First-principles data

- Rb3CoF6 (rubidium hexafluorocobaltate(III)) [C2/m], element: Co: PBEsol+U+V mean linear-response U 5.42 eV, average intersite interaction V with the ligands from linear-response theory 1.54 eV, d character of the VBM (PBEsol+U+V) 20 %